| Crystal | Space group | System | Theory | Remark | Result |
|---|---|---|---|---|---|
| one added water molecule (whole or as two hydroxyls) in amorphous In-Zn oxide (In:Zn = 5:1) | - | at a site beside a void where it rests at charge 0 as two hydroxyls, with O bonded to Zn at 2.01 Å, Zn at 2.06 Å, In at 2.16 Å, and O bonded to In at 2.25 Å, In at 2.27 Å, In at 2.28 Å, Fermi level at the conduction band minimum, against water vapour | HSE06 (relaxed in HSE06) | a learned potential made the glass; not checked against measurements, and a related check on crystals missed; without dispersion; one site in one model; includes a lasting rearrangement of the glass | formation energy in charge state 0 -1.30 eV |
| the gas-phase ion-pair formation e⁻ + CFClBr → CClBr⁺ + F⁻ + e⁻ | - | - | CCSD(T)//ωB97X-D3(BJ) | not checked against measurements | thermochemical threshold at 0 K 9.78 eV |
| cobalt disilicide (CoSi₂) | Fm3̄m, #225 | chromium interstitial defect | PBEsol | - | m_loc(Cr defect), sign relative to the total moment of the cell 1.07 Bohr magnetons |
| (101) surface of α-cristobalite SiO₂ with a single-silanol density of 4.9 nm⁻² | - | N atom (in C7H12NZr; bonded to 2 C and Zr) of the adsorbed product of the step O-Zr(C5H5)(NMe2)2* → O-ZrH(C5H5)(NMe2)* + MeN=CH2 (earlier: ZrCp(NMe2)3 binds at O-H and loses NMe2 as HNMe2), 0.61 nm⁻² coverage | r2SCAN on r2SCAN+rVV10 geometries | the product may have lower forms | initial-state Bader charge of N (no core hole) -1.27 e; Bader charge on core-ionised N, counting the hole's positive charge -1.19 e; Bader electrons gained by the adsorbate upon core-hole creation (overestimates the charge transfer) 0.13 |
| zinc-blende Si₀.₅Ge₀.₅ | - | copper replacing silicon, chemically ordered alloy, most stable configuration at every charge state | DD-r2SCAN | not checked against measurements | min eig(Pij), elastic dipole tensor, q = -2, EF − E_VBM = 0 (positive for expansion) -4.7 eV; second-largest principal value of the elastic dipole tensor Pij at q = -2 with the Fermi level at the valence band edge (positive sign for expansion) 1.6 eV; highest principal component of the elastic dipole tensor, P_max (charge state -2, Fermi level at the valence band maximum, positive for expansion of the host) 1.6 eV |
| AlHCl/RhAl(110) with mixed Al/Rh termination | - | - | optB88-vdW//rev-vdW-DF2 | the same calculation in rev-vdW-DF2 missed its lab check; a bond is so stretched that an adsorbate may be little more than its pieces | formation energy referenced to solid aluminum and HCl gas -3.06 eV |
| gas-phase proton-transfer reaction IrF₆ + N₂H₄ → Ir(NH₂NH)F₅ + HF | - | - | ωB97X-D3(BJ) | spin-contaminated | Ir-N bond length in the first product (bond formed by the reaction) 1.94 angstrom; Mayer bond order between the newly bonded Ir and N atoms in the first product 0.98; partial atomic charge (Hirshfeld) on Ir in product 1 0.65 e |
| gaseous ScF | - | - | ωB97M-V//PBE0-D3(BJ) | spin-contaminated; a ground state's spin is unsure | ground-state spin multiplicity 1 |
| adsorbed PF₃ on the Si-terminated (011) surface of MnP-type RhSi (axis convention b < a < c) | - | - | rev-vdW-DF2 | this method missed its lab check | adsorption energy (negative values indicate binding) -1.17 eV; formation energy referenced to gas-phase HF, PH₃ and H₂ -2.58 eV |
| amorphous Al₂O₃ network | - | one Ne atom, at one supercell's bottleneck, ringed by 4 Al and 4 O atoms and centred 1.62 Å from the nearest atom of the empty host, with a closest Ne–O contact of 2.19 Å | PBE0-D3(BJ) on r2SCAN+rVV10 geometries | not checked against measurements; a learned potential made the glass; bonds of the glass change | energy barrier for permeation from the gas phase to the highest saddle point on the most favourable path through the glass 2.96 eV; percolation barrier for diffusion through the glass, measured from the deepest site 2.57 eV |
| amorphous Ga-Zn oxide (Ga:Zn = 2:1) | - | O atom (bonded to 2 Ga and 1 Zn; 3.04 Å from the defect) at an O vacancy holding one H (charge -1; as H on metal; the missing O was bonded to 3 Ga; nearest metals Ga at 1.8 Å, Ga at 2.4 Å, Ga at 2.5 Å, Ga at 2.6 Å and Zn at 3.0 Å) | r²SCAN | not checked against measurements; a learned potential made the glass; metals trap two of the electrons, and in HSE06 such forms are almost never as stable as charge +1; without the cell's charged background, about 0.2 eV higher per unit of positive charge; with the core hole its sign may differ | O 1s binding energy shift without final-state effects, relative to the O average in the defect-free film -0.72 eV; initial-state oxygen 1s core-electron binding energy minus that of the same atom without the defect -0.32 eV |
| Cu monomer on a pseudomorphic Co monolayer supported on Cu(111) | - | - | r2SCAN+rVV10 | this method missed its lab check on metal adatoms; the added element's arrangement is assumed | Ead, free-atom reference (negative for exothermic adsorption) -3.623 eV |